Computed values

r2SCAN-D4/SMD//B3LYP-D4 predicts that the aqueous cleavage of the Ge-Ge bond of Ge(OH)2-Ge on an edge of a ten-atom cage cut from germanium and capped with H, as on a (100) face (a cluster model of germanium) by OH⁻ (3 additional explicit H₂O, etchant at 1 mol L⁻¹, associative reaction path) (remark: this method missed its lab check; ωB97M-V's barriers for Ge and SiGe are far above those from measured etch rates) has a free energy of activation ΔG_act (25 °C, max. rise from reactants or any prior minimum) of 60.7 kJ/mol and a log10 k (Eyring, per bond, k in s⁻¹, 25 °C, 1 M etchant) of 2.2. r2SCAN-D4/SMD//B3LYP-D4 predicts that In–N bond cleavage in In(OH)2(H2O)-NH2 (a cluster model of InN) by HCl in aqueous solution (pathway with the new ligand coordinating to the metal first, 3 additional explicit waters, preformed etchant complex at 1 mol/L) (remark: this method missed its lab check; the metal has fewer neighbors than in many solids, so may react far more easily than its film; the metal may hold too few waters; ωB97M-V's barriers on metals are below measured ones) has a free energy of activation ΔG_act (25 °C, max. rise from reactants or any prior minimum) of 51.7 kJ/mol and a log10 k (Eyring, per bond, k in s⁻¹, 25 °C, 1 M preassociated etchant) of 3.7. LC-ωPBE-D3(BJ)/SMD//B3LYP-D4 gives the Si-C bond-breaking step in wet etching of low-k SiCOH (modeled by the Si(OH)3-CH3 cluster) by HF in water (6 additional explicit waters, etchant concentration 1 mol/L, associative mechanism, alternative to the lowest-energy path located) (remark: this method missed its lab check) a free energy of activation ΔG_act (25 °C, max. rise from reactants or any prior minimum) of 173.9 kJ/mol. DLPNO-CCSD(T)/CBS//B3LYP-D4 plus ωB97M-V/SMD solvation predicts that aqueous Si–N hydrolysis of the SiF3-N(SiH3)2 cluster model of SiN_x with water as the attacking species (no further explicit waters, etchant at 1 mol/L, associative path) (remark: this method missed its lab check; ωB97M-V's Si-N barriers are far below those from measured etch rates) has a free energy of activation ΔG_act (25 °C, max. rise from reactants or any prior minimum) of 124.5 kJ/mol and a log10 of the Eyring rate constant per bond (s⁻¹) in pure water at 25 °C of -9.0. ωB97M-V/C-PCM//B3LYP-D4 gives the cleavage of the Ge-H bond of Ge(SiH3)3-H (a cluster model of SiGe) by OH⁻ with N(CH3)4⁺ in aqueous solution (explicit solvation +3 H2O, 1 M etchant, components pre-bound, second alternative to the lowest path located, associative (addition first)) (remark: this method missed its lab check; ωB97M-V's barriers for Ge and SiGe are far above those from measured etch rates) a free energy of activation ΔG_act (25 °C, max. rise from reactants or any prior minimum) of 127.7 kJ/mol. ωB97M-V/C-PCM//B3LYP-D4 gives Al–O bond cleavage in AlF2(H2O)-OAl(OH)2(H2O) (a cluster model of Al2O3) by OH⁻ in aqueous solution (explicit solvation by 3 extra waters, 1 molar etchant, hydrolytic mechanism) (remark: this method missed its lab check; the metal has fewer neighbors than in many solids, so may react far more easily than its film; the metal may hold too few waters; ωB97M-V's barriers on metals are below measured ones; forms with a further bridge, which can be much lower, were left out) a free energy of activation ΔG_act (25 °C, max. rise from reactants or any prior minimum) of 15.6 kJ/mol and a log10 k (Eyring, per bond, k in s⁻¹, 25 °C, 1 M etchant) of 10.1. ωB97M-V/C-PCM//B3LYP-D4 predicts that the Si-H bond of Si(OH)3-H broken by aqueous OH⁻ in the presence of N(CH3)4⁺ (with 3 extra water molecules treated explicitly, 1 mol L⁻¹ preassembled etchant, via an associative pathway) (remark: this method missed its lab check; B3LYP-D4 and ωB97M-V disagree, so the saddle may be misplaced) has a free energy of activation ΔG_act (25 °C, max. rise from reactants or any prior minimum) of 51.7 kJ/mol and a log10 k (Eyring, per bond, k in s⁻¹, 25 °C, 1 M preassociated etchant) of 3.7. LC-ωPBE-D3(BJ)/SMD//B3LYP-D4 predicts that the aqueous cleavage of the Si-N bond of Si(NHSiH3)2(NH2)-NH2 (a cluster model of silicon nitride) by HF with HCl (3 further explicit waters, etchant at 1 mol/L, its parts already together, associative path) (remark: this method missed its lab check; ωB97M-V's Si-N barriers are far below those from measured etch rates) has a free energy of activation ΔG_act (25 °C, max. rise from reactants or any prior minimum) of 58.8 kJ/mol and a log10 k (Eyring, per bond, k in s⁻¹, 25 °C, 1 M preassociated etchant) of 2.5. PBE0-D3(BJ)/SMD//B3LYP-D4 gives the Si(SiH3)(OH)2-SiH3 + HO2⁻ reaction in water (Si–Si bond oxidation, silicon cluster model) (6 extra explicit H2O, [etchant] = 1 M, multistep oxidation pathway) (remark: this method missed its lab check) a free energy of activation ΔG_act (25 °C, max. rise from reactants or any prior minimum) of 43.5 kJ/mol and a log10 k (Eyring, per bond, k in s⁻¹, 25 °C, 1 M etchant) of 5.2. PBE0-D3(BJ)/SMD//B3LYP-D4 gives the aqueous oxidation of the Si-Si bond of SiH3-SiH3 (a cluster model of silicon) by H2O2 (1 further explicit water, etchant at 1 mol/L, one-step oxidation) (remark: this method missed its lab check) a free energy of activation ΔG_act (25 °C, max. rise from reactants or any prior minimum) of 130.7 kJ/mol and a log10 k (Eyring, per bond, k in s⁻¹, 25 °C, 1 M etchant) of -10.1. ωB97M-V/C-PCM//B3LYP-D4 gives the aqueous oxidation of the Si-Ge bond of Si(OH)-Ge at a corner of a ten-atom cage cut from silicon and capped with H, as on a (111) face, with Si elsewhere (a cluster model of SiGe) by peracetic acid (3 further explicit waters, etchant at 1 mol/L, multistep oxidation) (remark: this method missed its lab check; ωB97M-V's barriers for Ge and SiGe are far above those from measured etch rates) a free energy of activation ΔG_act (25 °C, max. rise from reactants or any prior minimum) of 94.6 kJ/mol and a log10 k (Eyring, per bond, k in s⁻¹, 25 °C, 1 M etchant) of -3.8. ωB97M-V/C-PCM//B3LYP-D4 gives the Si-Si bond-breaking attack of OH⁻(aq) on the SiF3-SiH2F cluster model of silicon (3 additional explicit H₂O, etchant at 1 mol L⁻¹, associative reaction path) (remark: this method missed its lab check) a free energy of activation ΔG_act (25 °C, max. rise from reactants or any prior minimum) of 75.5 kJ/mol and a log10 k (Eyring, per bond, k in s⁻¹, 25 °C, 1 M etchant) of -0.4. r2SCAN-D4/SMD//B3LYP-D4 gives NH3-mediated Si–Ge bond hydrolysis in SiH(GeH3)2–GeH3 (SiGe cluster model) in water (3 additional explicit water molecules, 1 M etchant, direct pathway without adduct formation) (remark: this method missed its lab check; ωB97M-V's barriers for Ge and SiGe are far above those from measured etch rates) a free energy of activation ΔG_act (25 °C, max. rise from reactants or any prior minimum) of 74.7 kJ/mol and a log10 k (Eyring, per bond, k in s⁻¹, 25 °C, 1 M etchant) of -0.3. r2SCAN-D4/SMD//B3LYP-D4 gives the Sn–O cleavage reaction SnF3–OSi(OH)3 + H2O2 in water (tin silicate cluster model, O–O bond unbroken) (with 3 extra explicit water molecules and 1 M etchant, route where the new group first attaches to the metal) (remark: this method missed its lab check; the metal has fewer neighbors than in many solids, so may react far more easily than its film; the metal may hold too few waters; ωB97M-V's barriers on metals are below measured ones; forms with a further bridge, which can be much lower, were left out) a free energy of activation ΔG_act (25 °C, max. rise from reactants or any prior minimum) of 57.4 kJ/mol and a log10 k (Eyring, per bond, k in s⁻¹, 25 °C, 1 M etchant) of 2.7. r2SCAN-D4/SMD//B3LYP-D4 predicts that the aqueous cleavage of the Cd-Te bond of Cd(OH)(H2O)2-TeH (a cluster model of CdTe) by H3PO4 (3 further explicit waters, etchant at 1 mol/L, an alternative to the lowest path found, direct path with no adduct) (remark: this method missed its lab check; the metal has fewer neighbors than in many solids, so may react far more easily than its film; the metal may hold too few waters; ωB97M-V's barriers on metals are below measured ones) has a free energy of activation ΔG_act (25 °C, max. rise from reactants or any prior minimum) of 62.8 kJ/mol. PBE0-D3(BJ)/SMD//B3LYP-D4 predicts that the aqueous cleavage of the Si-O bond of Si(OSiH3)2(O⁻)-OSiH3 (a cluster model of SiO2 in an alkali) by acid hydrolysis with H3O⁺ (3 additional explicit H₂O, etchant at 1 mol L⁻¹, associative reaction path) (remark: this method missed its lab check) has a free energy of activation ΔG_act (25 °C, max. rise from reactants or any prior minimum) of 67.8 kJ/mol and a log10 k (Eyring, per bond, k in s⁻¹, 25 °C, 1 M etchant) of 0.9. r2SCAN-D4/SMD//B3LYP-D4 gives the wet-etch step in which OH⁻ cleaves the Ge-O bond of Ge(SiH3)3-OH, a cluster representing SiGe, in aqueous solution (3 additional explicit H₂O, etchant at 1 mol L⁻¹, associative reaction path) (remark: this method missed its lab check) a free energy of activation ΔG_act (25 °C, max. rise from reactants or any prior minimum) of 26.3 kJ/mol and a log10 k (Eyring, per bond, k in s⁻¹, 25 °C, 1 M etchant) of 8.2. DLPNO-CCSD(T)/CBS//B3LYP-D4 plus ωB97M-V/SMD solvation gives Si–Si bond cleavage in the silicon cluster model SiH3-SiH3 by HF2⁻ in aqueous solution (microsolvated by 2 additional waters, etchant at 1 mol L⁻¹, second alternative to the lowest-energy path found, associative mechanism) (remark: this method missed its lab check) a free energy of activation ΔG_act (25 °C, max. rise from reactants or any prior minimum) of 101.7 kJ/mol. ωB97M-V/C-PCM//B3LYP-D4 predicts that peracetic acid oxidation of the Ge–Ge bond of the Ge model cluster Ge(GeH3)(OH)F–GeH3 in water (3 extra explicit H2O, [etchant] = 1 M, multistep oxidation pathway) (remark: this method missed its lab check; B3LYP-D4 and ωB97M-V disagree, so the saddle may be misplaced; probably too high, as this functional overestimates saddles with a long O-O bond; ωB97M-V's barriers for Ge and SiGe are far above those from measured etch rates) has a free energy of activation ΔG_act (25 °C, max. rise from reactants or any prior minimum) of 107.9 kJ/mol and a log10 k (Eyring, per bond, k in s⁻¹, 25 °C, 1 M etchant) of -6.1. ωB97M-V/C-PCM//B3LYP-D4 gives the cleavage of the Ge–Ge bond in GeH2(GeH3)-GeH3 (Ge cluster model) by F⁻ in aqueous solution (with 6 extra explicit water molecules and 1 M etchant, via a direct route with no adduct, other than the lowest route identified) (remark: this method missed its lab check; rough, as a constrained structure stands in for a saddle; ωB97M-V's barriers for Ge and SiGe are far above those from measured etch rates) a free energy of activation ΔG_act (25 °C, max. rise from reactants or any prior minimum) of 146.7 kJ/mol. LC-ωPBE-D3(BJ)/SMD//B3LYP-D4 predicts that the aqueous cleavage of the Si-C bond of SiH-CH2 at a corner of the cage Si4(CH2)6, whose other corners bear H (a cluster model of SiC) by water (3 additional explicit water molecules, pure water, associative mechanism) (remark: this method missed its lab check) has a free energy of activation ΔG_act (25 °C, max. rise from reactants or any prior minimum) of 226.3 kJ/mol and a log10 of the Eyring rate constant per bond (s⁻¹) in pure water at 25 °C of -26.9. PBE0-D3(BJ)/SMD//B3LYP-D4 gives the aqueous cleavage of the Si-O bond of Si(OH)3-OPO(OH)2 (a cluster model of phosphosilicate glass) by water (helped by NH3) (3 further explicit waters, etchant at 1 mol/L, an alternative to the lowest path found, associative path) (remark: this method missed its lab check) a free energy of activation ΔG_act (25 °C, max. rise from reactants or any prior minimum) of 54.4 kJ/mol. PBE0-D3(BJ)/SMD//B3LYP-D4 gives the SiH2(SiH3)-SiH3 + HO2⁻ reaction in water (Si–Si bond oxidation, silicon cluster model) (pathway other than the lowest located, oxidation via two or more elementary steps, 2 additional waters treated explicitly, 1 molar etchant) (remark: this method missed its lab check) a free energy of activation ΔG_act (25 °C, max. rise from reactants or any prior minimum) of 51.4 kJ/mol. PBE0-D3(BJ)/SMD//B3LYP-D4 predicts that B-N bond hydrolysis of B(NH2)(OH)-NHB(NH2)2 (BN cluster model) in water (3 additional explicit water molecules, pure water, associative mechanism) (remark: this method missed its lab check) has a free energy of activation ΔG_act (25 °C, max. rise from reactants or any prior minimum) of 73.4 kJ/mol and a log10 of the Eyring rate constant per bond (s⁻¹) in pure water at 25 °C of -0.1. ωB97M-V/SMD//B3LYP-D4 gives H2O2 cleavage of the In-N bond in InCl2(H2O)-NHIn(OH)2(H2O), a cluster model of InN, in aqueous solution, with the O-O bond of H2O2 left intact (with 3 extra explicit water molecules and 1 M etchant, route where the new group first attaches to the metal) (remark: this method missed its lab check; the metal has fewer neighbors than in many solids, so may react far more easily than its film; the metal may hold too few waters; ωB97M-V's barriers on metals are below measured ones; forms with a further bridge, which can be much lower, were left out) a free energy of activation ΔG_act (25 °C, max. rise from reactants or any prior minimum) of 61.4 kJ/mol and a log10 k (Eyring, per bond, k in s⁻¹, 25 °C, 1 M etchant) of 2.0. ωB97M-V/C-PCM//B3LYP-D4 predicts that the aqueous cleavage of the Ti-N bond of TiF3-NHTi(OH)3 (a cluster model of the oxidised surface of a nitride of Ti) by HF with H3O⁺ (3 further explicit waters, etchant at 1 mol/L, its parts already together, an alternative to the lowest path found, a path on which the metal first binds the new group) (remark: this method missed its lab check; the metal has fewer neighbors than in many solids, so may react far more easily than its film; the metal may hold too few waters; ωB97M-V's barriers on metals are below measured ones; forms with a further bridge, which can be much lower, were left out) has a free energy of activation ΔG_act (25 °C, max. rise from reactants or any prior minimum) of 34.7 kJ/mol. LC-ωPBE-D3(BJ)/SMD//B3LYP-D4 predicts that the aqueous cleavage of the Si-Si bond of SiH3-SiH3 (a cluster model of silicon) by NH3 (3 further explicit waters, etchant at 1 mol/L, an alternative to the lowest path found, direct path with no adduct) (remark: this method missed its lab check; rough, as a constrained structure stands in for a saddle) has a free energy of activation ΔG_act (25 °C, max. rise from reactants or any prior minimum) of 153.4 kJ/mol. LC-ωPBE-D3(BJ)/SMD//B3LYP-D4 predicts that Si-Si bond oxidation by H2O2 in water (silicon cluster model Si(OH)3-SiH(SiH3)2) (pathway other than the lowest located, oxidation via two or more elementary steps, 3 additional waters treated explicitly, 1 molar etchant) (remark: this method missed its lab check) has a free energy of activation ΔG_act (25 °C, max. rise from reactants or any prior minimum) of 132.0 kJ/mol. ωB97M-V/SMD//B3LYP-D4 predicts that breaking of the Zr–O bond in the ZrO2 model compound Zr(OH)3-OZr(OH)3 by the HO2⁻ ion (its O–O bond remaining unbroken) under aqueous conditions (3 additional explicit waters, etchant concentration 1 mol L⁻¹, via initial coordination of the entering ligand to the metal, not the lowest route located) (remark: this method missed its lab check; the metal has fewer neighbors than in many solids, so may react far more easily than its film; the metal may hold too few waters; ωB97M-V's barriers on metals are below measured ones; forms with a further bridge, which can be much lower, were left out) has a free energy of activation ΔG_act (25 °C, max. rise from reactants or any prior minimum) of 42.8 kJ/mol. ωB97M-V/SMD//B3LYP-D4 predicts that the aqueous cleavage of the Si-N bond of SiF3-N(SiH3)2 (a cluster model of silicon nitride) by OH⁻ (1 further explicit water, etchant at 1 mol/L, associative path) (remark: this method missed its lab check; with so few waters the barrier may be far off; ωB97M-V's Si-N barriers are far below those from measured etch rates) has a free energy of activation ΔG_act (25 °C, max. rise from reactants or any prior minimum) of 96.2 kJ/mol and a log10 k (Eyring, per bond, k in s⁻¹, 25 °C, 1 M etchant) of -4.1. ωB97M-V/C-PCM//B3LYP-D4 predicts that the aqueous etch step in which HF breaks the Si-O bond of the Sn-silicate cluster SiF3-OSn(OH)3 (3 additional explicit H₂O, etchant at 1 mol L⁻¹, associative reaction path) (remark: this method missed its lab check; the metal has fewer neighbors than in many solids, so may react far more easily than its film; the metal may hold too few waters; forms with a further bridge, which can be much lower, were left out) has a free energy of activation ΔG_act (25 °C, max. rise from reactants or any prior minimum) of 30.2 kJ/mol and a log10 k (Eyring, per bond, k in s⁻¹, 25 °C, 1 M etchant) of 7.5. PBE0-D3(BJ)/SMD//B3LYP-D4 gives Si-Si bond oxidation by H2O2 in water (silicon cluster model SiH(SiH3)2-SiH3) (1 mol/L etchant, direct one-step oxidation, no extra explicit H2O) (remark: this method missed its lab check; another saddle is lower in this method) a free energy of activation ΔG_act (25 °C, max. rise from reactants or any prior minimum) of 164.8 kJ/mol and a log10 k (Eyring, per bond, k in s⁻¹, 25 °C, 1 M etchant) of -16.1.